First-principles data

| formula | system | method | remark | result |
|---|---|---|---|---|
| clean Si(111)-(2×2) with adatoms | reaction GeH3SiH3(g) → GeH3* + SiH3* (dissociative adsorption; GeH3 goes to the Si adatom and SiH3 to the Si rest atom) at an adatom and the nearest rest atom (bare Si and bare Si), surface cell area 1.54 nm² | transition-state theory on rev-vdW-DF2//r2SCAN+rVV10 | r2SCAN+rVV10 missed its lab check on barriers | log10 of the rate of crossing the barrier in s⁻¹ (from the gas at 1 Torr, per free site, 400 °C) 0.6; log10 of the rate of crossing the barrier in s⁻¹ (from the gas at 1 Torr, per free site, 600 °C) 0.9; log10 of the rate of crossing the barrier in s⁻¹ (from the gas at 1 Torr, per free site, 800 °C) 1.1; log10 of the rate of crossing the barrier in s⁻¹ (from the gas at 1 Torr, per free site, 1000 °C) 1.3; log10 of the rate constant of crossing the barrier in s⁻¹ (from the adsorbed state, 400 °C) 8.0; log10 of the rate constant of crossing the barrier in s⁻¹ (from the adsorbed state, 600 °C) 8.8 |
| (100) germanium with a 2×1 dimer reconstruction and every dimer atom singly H-terminated | etch step (*Ge)2(*GeH)Ge• + CH2F2(g) → (*Ge)2(*GeH)GeF + CH2F(g) (the dangling bond taking F from CH2F2), 1.28 nm² supercell | transition-state theory on rev-vdW-DF2//r2SCAN+rVV10 | r2SCAN+rVV10 missed its lab check on barriers; semilocal DFT tends to lower or remove radicals' barriers | log10 of the rate of crossing the barrier in s⁻¹ (from the gas at 1 Torr, per free site, 25 °C) -11.4; log10 of the rate of crossing the barrier in s⁻¹ (from the gas at 1 Torr, per free site, 250 °C) -5.1; log10 of the rate of crossing the barrier in s⁻¹ (from the gas at 1 Torr, per free site, 600 °C) -1.5; log10 of the rate constant of crossing the barrier in s⁻¹ (from the adsorbed state, 25 °C) -3.9; log10 of the rate constant of crossing the barrier in s⁻¹ (from the adsorbed state, 250 °C) 3.3 |
| (101) surface of α-cristobalite SiO2 with 4.9 Q³ silanols per nm² | reaction O-Sn(NMe2)(OH)2* + H2O → O-Sn(OH)3* + HNMe2 (co-reactant's ligand exchange; following O-H* + Sn(NMe2)4 → O-Sn(NMe2)3* + HNMe2 and then O-Sn(NMe2)3* + H2O → O-Sn(NMe2)2(OH)* + HNMe2 and then O-Sn(NMe2)2(OH)* + H2O → O-Sn(NMe2)(OH)2* + HNMe2; the grafted Sn is bonded to one O of the surface), 1.63 nm² surface cell | transition-state theory on RPBE//r2SCAN+rVV10 | r2SCAN+rVV10 missed its lab check on barriers | log10 of the rate of crossing the barrier in s⁻¹ (from the gas at 1 Torr, per free site, 200 °C) 1.7; log10 of the rate of crossing the barrier in s⁻¹ (from the gas at 1 Torr, per free site, 300 °C) 1.8; log10 of the rate of crossing the barrier in s⁻¹ (from the gas at 1 Torr, per free site, 400 °C) 1.8 |
| bare InSb(110) | reaction Sb(CH3)3(g) → Sb(CH3)2* + CH3* (dissociative adsorption; Sb(CH3)2 goes to the Sb atom and CH3 to the In atom) at two bonded surface atoms (bare In and bare Sb), surface cell area 1.80 nm² | transition-state theory on r2SCAN+rVV10 | this method missed its lab check on barriers | log10 of the rate of crossing the barrier in s⁻¹ (from the gas at 1 Torr, per free site, 300 °C) -7.4; log10 of the rate of crossing the barrier in s⁻¹ (from the gas at 1 Torr, per free site, 400 °C) -6.2; log10 of the rate of crossing the barrier in s⁻¹ (from the gas at 1 Torr, per free site, 500 °C) -5.3; log10 of the rate constant of crossing the barrier in s⁻¹ (from the adsorbed state, 300 °C) -3.3; log10 of the rate constant of crossing the barrier in s⁻¹ (from the adsorbed state, 400 °C) -1.0; log10 of the rate constant of crossing the barrier in s⁻¹ (from the adsorbed state, 500 °C) 0.7 |
| sixfold-coordinated site on the α-AlF3 (01-12) surface | ligand transfer F* + NbCl5 → Cl* + NbFCl4, which hands Cl to a top Al atom (originally bonded to 6 F), surface unit cell of 1.92 nm² | transition-state theory on RPBE//r2SCAN+rVV10 | r2SCAN+rVV10 missed its lab check on barriers; a higher saddle may lie on the way; a lower path may exist | log10 of the rate of crossing the barrier in s⁻¹ (from the gas at 1 Torr, per free site, 350 °C) -7.9; log10 of the rate constant of crossing the barrier in s⁻¹ (from the adsorbed state, 150 °C) 0.1; log10 of the rate constant of crossing the barrier in s⁻¹ (from the adsorbed state, 250 °C) 2.5; log10 of the rate constant of crossing the barrier in s⁻¹ (from the adsorbed state, 350 °C) 4.2 |
| Si0.5Ge0.5(100)-(2×1), with one F on each dimer atom | etch step F2(g) → F (on a further Ge) + F (on a further Si), with the surface's Si-Ge and Ge-F parted, and Ge-F formed (the first reaction of F2 near the Si-Si back bond of (*Si)SiF3; once the site has reacted with 2 F2), near the site: one Si atom starts bonded to Si at 2.34, Si at 2.36, Si at 2.38, Ge at 2.40 Å, 1.22 nm² cell | transition-state theory on RPBE//r2SCAN+rVV10 | r2SCAN+rVV10 missed its lab check on barriers; another bond may react more easily; one random arrangement of the alloy; the saddle may be that of another motion | log10 of the rate of crossing the barrier in s⁻¹ (from the gas at 1 Torr, per free site, 25 °C) -3.1; log10 of the rate of crossing the barrier in s⁻¹ (from the gas at 1 Torr, per free site, 250 °C) -0.4; log10 of the rate of crossing the barrier in s⁻¹ (from the gas at 1 Torr, per free site, 600 °C) 1.2 |
| clean GaP(110) | etch step *Ga + *PH2 + HCl(g) → *Ga-Cl + PH3(g) (HCl turning PH2 into PH3; once the site has reacted with 2 HCl), surface unit cell of 1.25 nm² | transition-state theory on ωB97M-V//r2SCAN+rVV10 | not checked against measurements; a lower path may exist; the products lie above the transition state; the saddle may be that of another motion; this method's largest rise lies between other states | log10 of the rate of crossing the barrier in s⁻¹ (from the gas at 1 Torr, per free site, 25 °C) -4.8; log10 of the rate of crossing the barrier in s⁻¹ (from the gas at 1 Torr, per free site, 250 °C) -1.5; log10 of the rate of crossing the barrier in s⁻¹ (from the gas at 1 Torr, per free site, 600 °C) 0.4 |
| bare InP(110) | reaction CBr4(g) → CBr3* + Br* (dissociative adsorption; CBr3 goes to the P atom and Br to the In atom) at two top atoms that face each other across a trough (bare In and bare P), surface cell area 1.47 nm² | transition-state theory on rev-vdW-DF2//r2SCAN+rVV10 | r2SCAN+rVV10 missed its lab check on barriers; its electronic state is in doubt | log10 of the rate of crossing the barrier in s⁻¹ (from the gas at 1 Torr, per free site, 400 °C) 1.4; log10 of the rate of crossing the barrier in s⁻¹ (from the gas at 1 Torr, per free site, 550 °C) 1.6; log10 of the rate of crossing the barrier in s⁻¹ (from the gas at 1 Torr, per free site, 700 °C) 1.8; log10 of the rate constant of crossing the barrier in s⁻¹ (from the adsorbed state, 400 °C) 8.4; log10 of the rate constant of crossing the barrier in s⁻¹ (from the adsorbed state, 550 °C) 9.4; log10 of the rate constant of crossing the barrier in s⁻¹ (from the adsorbed state, 700 °C) 10.1 |